DFT results

formula & space group & system & method & computed bandgap [eV] \\
\hline
Sn3ZnO4 & - & sheet, +1.5% biaxial strain in its plane & HSE06@PBE & 3.4 \\
Ca2AgSn & Amm2, #38 & -2.4% uniaxial strain along [001], other dimensions held & PBE & 0.0 \\